First-principles data

fluorinated bixbyite In2O3(111), with 3.4 F per nm², reaction In* + 3 F* + Al(CH3)3(g) → In vacancy + InF2(CH3)(g) + AlF(CH3)2(g) at a top In atom (originally bonded to 3 O and 3 F), 1.78 nm² cell / RPBE//r2SCAN+rVV10 (remark: r2SCAN+rVV10 missed its lab check on which materials etch) / ΔE_rxn per atom removed (overall reaction): 2.21 eV
Sc2RuSi2 (No. 12), structure optimized with r2SCAN, axes chosen so that a > c > b / LAK + Boltzmann transport with a constant mean free path (remark: the same calculation in r2SCAN missed its lab check; so anisotropic that a polycrystal's value can lie far from the mean) / 1/(e·abs(mean RH)) at 295 K: 3.44 ×10²² cm⁻³ / Hall mobility μH at 295 K per nanometer of mean free path: 0.594 cm² V⁻¹ s⁻¹